La4CuO7 [C2/m], +0.8% uniaxial strain along [100]
functional: DFT (r2SCAN)
longest distance from O to its first shell of neighbours: 2.538 Å
mean transverse strain: -0.313 %

SnTiMg4O8 [P-1, no. 2]
functional: DFT (r2SCAN)
longest distance from O to its first shell of neighbours: 2.250 Å

Mn2CaO5 [Pmmn, no. 59]
functional: DFT (r2SCAN)
longest distance from O to its first shell of neighbours: 1.918 Å

VCoO4 [Cmmm, no. 65]
functional: DFT (r2SCAN)
longest distance from O to its first shell of neighbours: 1.883 Å

Hf2ZrO [Cc], -0.5% biaxial strain in the (001) plane
functional: DFT (r2SCAN)
longest distance from O to its first shell of neighbours: 2.269 Å
strain normal to the (001) plane: 0.364 %

Ba2LaIrO6 [C2/m], +1% biaxial strain in the (001) plane
functional: DFT (r2SCAN)
longest distance from O to its first shell of neighbours: 1.979 Å
strain normal to the (001) plane: -1.205 %

LiAs3O8 [C2/m, no. 12], -1.5% (001) biaxial strain
functional: DFT (r2SCAN)
longest distance from O to its first shell of neighbours: 1.841 Å
strain normal to the (001) plane: 0.934 %

SrO2 [Pnma, no. 62]
functional: DFT (PBEsol)
longest distance from O to its first shell of neighbours: 1.495 Å

ordered Ba0.5Sr0.5ZrO3 [Imm2, no. 44], uniaxial strain ∥ [100]: +1%
functional: DFT (r2SCAN)
longest distance from O to its first shell of neighbours: 2.115 Å
mean transverse strain: -0.240 %

SiO2 [P2_12_12_1, no. 19]
functional: DFT (PBEsol)
longest distance from O to its first shell of neighbours: 1.620 Å

ZnNbVO6 [Cm], +1% uniaxial strain along [100]
functional: hybrid DFT (HSE06)
longest distance from O to its first shell of neighbours: 2.073 Å
mean transverse strain: -0.295 %

calcium ferrite-type Al2CaO4 [Pnma, no. 62], P = 12 GPa
functional: DFT (r2SCAN)
longest distance from O to its first shell of neighbours: 1.938 Å
change in volume: -5.085 %